| crystal | theory | remark | reaction threshold energy from thermochemistry at 0 K [eV] |
|---|---|---|---|
| the gas-phase dissociative electron attachment e⁻ + As(OH) → As⁻ + OH | PBE0-D3(BJ)//ωB97X-D3(BJ) | not checked against measurements | 2.41 |
| the gas-phase dissociative ionization e⁻ + AlHMe2 → AlHMe⁺ + CH3 + 2 e⁻ | r²SCAN-D4//ωB97X-D3(BJ) | not checked against measurements | 9.99 |
| gas-phase ion-pair formation e⁻ + SiCl(NMe2)3 → SiCl(NMe2)2⁺ + NMe2⁻ + e⁻ | PBE0-D3(BJ)//ωB97X-D3(BJ) | not checked against measurements | 9.45 |
| the gas-phase dissociative electron attachment e⁻ + Zr(NMe2)(OH) → Zr(NMe2)⁻ + OH | CCSD(T)//ωB97X-D3(BJ) | not checked against measurements; a ground state's spin is unsure | 4.99 |
| the gas-phase ion-pair formation e⁻ + SiMe3(iPr) → SiMe3⁻ + iPr⁺ + e⁻ | PBE0-D3(BJ)//ωB97X-D3(BJ) | not checked against measurements | 10.05 |
| gas-phase ion-pair formation e⁻ + SnCl2(NEtMe) → SnCl2⁻ + NEtMe⁺ (rearranged) + e⁻ | r²SCAN-D4//ωB97X-D3(BJ) | not checked against measurements | 4.80 |
| electron-impact polar dissociation of AgS gas to S⁻ + Ag⁺ | PBE0-D3(BJ)//ωB97X-D3(BJ) | not checked against measurements | 7.86 |
| electron-impact cracking of SiCl3(OSiH3) gas to SiCl3⁺ + SiH3O + 2e⁻ | ωB97M-V//ωB97X-D3(BJ) | not checked against measurements | 13.55 |
| the gas-phase dissociative electron attachment e⁻ + Al(nPr)Cl2 → AlCl2⁻ + nPr | ωB97M-V//ωB97X-D3(BJ) | not checked against measurements | 1.03 |
| dissociative attachment (e + CoBr → Co⁻ + Br, gas phase) | CCSD(T)//ωB97X-D3(BJ) | not checked against measurements | 2.44 |
| the gas-phase ion-pair formation e⁻ + SbCl2(NMe2) → SbCl(NMe2)⁺ + Cl⁻ + e⁻ | ωB97M-V//ωB97X-D3(BJ) | not checked against measurements | 6.77 |
| gas-phase electron-impact dissociative ionization IrCl(CO)2 + e⁻ → Cl⁺ + Ir(CO)2 + 2e⁻ | PBE0-D3(BJ)//ωB97X-D3(BJ) | not checked against measurements | 16.97 |